DFT results

crystal, symmetry, case, theory, remark, result
alpha-Co2Si, -, "(110) surface plane, 8.8 Å thick", DFT (r2SCAN), -, work function 4.6 eV
Zn3Cd5Te8, P1, -, hybrid DFT (HSE06), doubtful: it includes the strain energy of another functional's geometry, energy of mixing from ZnTe and CdTe in the I4/m structure 9.785 meV/atom